L12 Ni3Al by WC => volume 10.9 Å³ per atom
Sn2CGe [Pm, #6], at 6 GPa by MACE-MPA-0 (machine-learned potential) => volume 18.4 Å³ per atom